formula, case, functional, remark, Hf 4f7/2 chemical shift referenced to the substrate's own Hf 4f7/2 line [eV], initial-state contribution to the Hf 4f7/2 core-level shift relative to the substrate peak [eV], final-state term of ΔE_B(Hf 4f7/2) relative to the substrate peak [eV]
fluorinated m-HfO2(-111) at a coverage of 18.3 F atoms nm⁻², "surface Hf atom (bonded to 4 F and 4 O; 2.2 Å below the adsorbate-free surface's top heavy atom) beside intact adsorbed acetic acid, coverage 0.76 × 10¹⁴ cm⁻²", r2SCAN ΔSCF on r2SCAN+rVV10 geometries, "its lab check passed, but had no case like this; the surface is metastable, as it has a lower form; a bond of the surface opens; less sure for a transition metal in a compound", 0.92, 0.58, 0.34